First-principles data

Crystal	Space group	Case	Method	Remark	Result
amorphous silicon nitride with excess silicon and 13 at.% incorporated H (SiN:H, simulated as Si52N56H16)	-	reaction Si-Si + HCl → Si-Cl + H-Si of one molecule with one Si-Si bond, one typical site, d(Si–Si) = 2.41 Å, attacked Si coordination 1 H + 2 N + 1 Si, leaving Si coordination 3 N + 1 Si, angles to the bond at the leaving atom 107°, 110°, 111°	r2SCAN+rVV10	this method missed its lab check on reaction energies; the glass is a bond-switching model	reaction energy (from the free gas and the empty glass, negative if favourable) 0.25 eV
InP (indium phosphide)	-	P–P complex (PIn–PIn), lowest-energy structure taken separately for each charge	DD-r2SCAN	-	lowest principal value of the elastic dipole (positive if it expands the crystal) (charge -2, Fermi level at the valence band top) -10.9 eV; middle principal value of the elastic dipole (positive if it expands the crystal) (charge -2, Fermi level at the valence band top) -6.7 eV; highest principal value of the elastic dipole (positive if it expands the crystal) (charge -2, Fermi level at the valence band top) 2.9 eV
α-quartz silica	P3221	Na–Zr complex (Na_i–Zr_Si), charge 0, spin 1/2, about C1 symmetry, nucleus: O with 2 Si at 1.62 Å, 3.03 Å from the atom with the most spin	DD-PBE0 on HSE06 geometries	this charge is never the stable one	isotropic ¹⁷O hyperfine coupling a -14.7 MHz; axial ¹⁷O hyperfine coupling b (A∥ = a + 2b) -0.78 MHz; quadrupole coupling eQVzz/h of ¹⁷O -5.26 MHz; net spin on the atom (in its Voronoi cell) 0.027 electrons
isolated Rh atom on a single MoSe2 layer	-	-	transition-state theory on rev-vdW-DF2 with r2SCAN+rVV10's prefactor	the same calculation in r2SCAN+rVV10 missed its lab check on barriers	rate per path of hopping in the easiest direction (25 °C) 0.13 s⁻¹; rate per path of hopping in the easiest direction (100 °C) 76 s⁻¹; rate per path of hopping in the easiest direction (250 °C) 110000 s⁻¹; rate per path of hopping in the easiest direction (400 °C) 6.6e+06 s⁻¹